How well do first-principles methods describe Cs2KYCl6 (Fm-3m)?

Lattice constant a. Calculations give 11.19 Å with r²SCAN and 11.09 Å with GGA-PBEsol. Measurements give 11.128 Å (elpasolite (cubic K2NaAlF6 type), powder X-ray diffraction).